Computed values

TiPdCuGa (F-43m) by HSE12s → calculated band-gap energy 0.00 eV
monoclinic Sr<sub>2</sub>SiSe<sub>5</sub> (#8), on the lattice of Ba2SiSe5 by HISS → calculated minimum direct band gap 2.534 eV
tetragonal Cu<sub>2</sub>PtNb (#123) by DFT-HSE06 → average DOS within approximately ±0.2 eV of the Fermi level 0.728 states/eV per atom, mean Fermi velocity ⟨v<sub>F</sub>⟩ 4.417 10⁵ m/s
orthorhombic Mo<sub>2</sub>ScB<sub>4</sub> (#71) by DFT-r2SCAN → calculated band-gap energy 0.00 eV